First-principles data

PtPd2Au in R-3m, (11-20) surface, 11.1 Å film / r2SCAN+SOC / work function 5.0 eV
Co3FeMg2 in #166, Zn(Co) center, 1 in 12 / PBEsol+DMFT / largest lasting moment of a d shell in the paramagnet 1.947 μB / largest instantaneous moment of a d shell 2.373 μB
AuBaSn in #44, (100) surface plane, 9.9 Å film / r2SCAN / mean distance to the nearest neighbour 2.985 Å / distance between the film's outermost nuclei 7.815 Å / shortest distance between two atoms 2.751 Å
Cd2O4Sn in #55, neutral Ti(i) center, 28-atom cell / r2SCAN / largest shift of a host atom 1.050 Å
ordered Sr2Al2.5Ga0.5 in #38 / r2SCAN / bulk modulus 37 GPa
ordered In0.5Ga1.5NAs in #8 / PBEsol / formation energy 0.1 eV per atom
Ga3Y in #221 / r2SCAN+rVV10 / theoretical band gap 0.0 eV
Ag4Ge2La3Sn2 in #12 / PBEsol (remark: doubtful: it relaxed to a cell whose proportions differ from the given one's by over 8%) / lowest optical phonon at the zone centre (negative if imaginary) 32.29 cm⁻¹
CaRhSb2 in #160, Cd(Sb) center (site 2 of 2), 1 in 16 / BEEF-vdW (remark: doubtful: it includes the strain energy of another functional's geometry) / substitution energy 0.8 eV
Ge2RhYZn in #119, (100) surface plane, 6.0 Å film / HSE12s / work function 4.3 eV
F6NiSr in #166, (11-20) surface plane, 10.7 Å film / r2SCAN / electron affinity 7.6 eV
Sn7Y3 in #65 / HSE06 (remark: doubtful: it includes the strain energy of another functional's geometry) / formation energy -0.6 eV per atom